First-principles data

Within PBE0, Cs2AgBiCl6 double perovskite (space group Fm-3m) (-2.4% biaxial strain in the (001) plane, other dimensions held) is found to have a calculated smallest direct gap of 4.445 eV.

Within HSE06, rhombohedral PbRb2Se2O8 (space group R-3m) is found to have a calculated smallest direct gap of 5.683 eV.

rhombohedral Ga2MgAs2O7 (space group R32) was studied in LDA, where its calculated smallest direct gap equals 3.742 eV.

Within optB86b-vdW, monoclinic SbS2 (space group C2/m) is found to have a calculated smallest direct gap of 0.627 eV.